Calculated properties

O2TeTm2 [P-3m1] by SCAN+rVV10 → magnetization M 0.71 μ_B/atom
Rb2CuCrCl6 [P-3m1], spins parallel by DFT-r2SCAN → magnetization M 0.30 μ_B/atom
Fe8Ge3SiZr2 [Amm2], antiferromagnetic order between adjacent (100) planes by DFT-r2SCAN → magnetization M 0.01 μ_B/atom
PrRbSe2 [R-3m] by DFT-PBEsol → magnetization M 0.50 μ_B/atom